| Formula | Symmetry | Method | Remark | Magnetic moment [μB/atom] |
|---|---|---|---|---|
| VScCoO4 | Imma | r2SCAN+U | - | 0.14 |
| YSm2LiTe5 | Cmc21 | r2SCAN+rVV10 | 4f moments left out | 0.00 |